Simulation summary

* aqueous conversion of [Zr(C5H8NO4)(OH)3(H2O)] (distorted octahedral, singlet, ligand bound by 2 carboxyl O, protonated at amine N) to [Zr(C5H7NO4)(OH)2(H2O)] (octahedral, singlet, ligand bound by 1 amine N and 2 carboxyl O), balanced by liquid water; ligand, in any protonation state: L-glutamate: LC-ωPBE-D3(BJ)/SMD//B3LYP-D4 with no outer waters (remark: not checked against measurements) standard-state Gibbs free energy change (25 °C) -2.7 kJ mol⁻¹